- yttrium scandium nitride YScN2 (P-3m1, no. 164), point defect V_{Y}⁰ (site 1 of 2), 48-atom cell: HSE (remark: doubtful: the moment doesn't fit the electron count, so bands are partly filled on this k-mesh) calculated widest gap near the Fermi level 0.597 eV, calculated gap between filled and empty levels 0.000 eV, net spin moment of the cell 2.5 μB, largest spin moment on one atom 0.374 μB
- O3 S1 (P21/c, no. 14), point defect Si_{S}, 1 in 8: DFT-LDA net spin moment of the cell 2 μB, largest spin moment on one atom 0.702 μB
- barium lanthanum copper sulfide BaLaCuS3 (Pnma, no. 62): HSEsol calculated widest gap near the Fermi level 1.853 eV, calculated gap between filled and empty levels 1.853 eV
- intermetallic Au4Al3 (I4/mmm, no. 139), point defect C_{i}⁰, 35-atom cell: HSE density of states within about 0.4 eV of the Fermi level 0.192 states/eV per atom
- (100) intermetallic Y2Pd2Cu3 surface (C2/m, no. 12), 4.4 Å film: PBEsol+DMFT largest lasting moment of a d shell in the paramagnet 0.000 μB, largest instantaneous moment of a d shell 0.666 μB, mass enhancement of the quasiparticles 1.004
- intermetallic PdAl3 (Pnma, no. 62), point defect Ga_{Al} (9-fold site), 1 in 24: r²SCAN density of states within about 0.4 eV of the Fermi level 0.246 states/eV per atom
- magnesium hafnium carbide MgHf2C (R-3m, no. 166), (11-20) surface, 4.9 Å film: r²SCAN density of states within about 0.2 eV of the Fermi level 1.047 states/eV per atom
- HfTiCr4 (F-43m): SCAN density of states within about 0.4 eV of the Fermi level 0.672 states/eV per atom
- intermetallic BaZn3Al4 (P4/mmm, no. 123): OFR2 density of states within about 0.4 eV of the Fermi level 0.339 states/eV per atom
- cadmium mercury telluride Cd4Hg3Te7 (R3m, no. 160), point defect Mg_{Cd} (site 3 of 4), 1 in 12: r²SCAN calculated widest gap near the Fermi level 0.265 eV, calculated gap between filled and empty levels 0.265 eV
- Ag1 Ga1 Hg2 S1 Se3 (Cm, no. 8): r²SCAN elastic Debye temperature 173.1 K
- double perovskite Ca2CoTeO6, point defect Ca_{Co}⁰, 40-atom cell: HSE12s calculated widest gap near the Fermi level 4.691 eV, calculated gap between filled and empty levels 4.691 eV, net spin moment of the cell 9 μB, largest spin moment on one atom 2.756 μB